Computed values

CaSiO<sub>3</sub> (calcium metasilicate) in #14 by G0W0@r²SCAN → calculated electronic energy gap E<sub>g</sub> in the G0W0 approximation 8.16 eV
Ba2SbH in R-3m, against: InP by G0W0@r²SCAN → calculated electronic energy gap E<sub>g</sub> in the G0W0 approximation 2.16 eV